DFT results

## a-SiO2 with CH3 bonded to surface Si at 4.1 groups/nm², surface Si atom (bonded to 3 O, and to O of the adsorbate; 2.0 Å below the adsorbate-free surface's top heavy atom) beside reacted HCOOH (turned into C2H5O2 (with CH3 from the slab, on Si)), coverage 0.69 × 10¹⁴ cm⁻²
PBEsol ΔSCF on r2SCAN+rVV10 geometries results
remark: its lab check passed, but had no case like this; one small patch, and a learned potential made the glass; other products may be lower
silicon 2p3/2 ionisation energy referred to the adsorbate-free surface's vacuum level after calibration against a single measured line: 107.75 eV
Si 2p3/2 binding energy shift relative to the substrate peak: -0.09 eV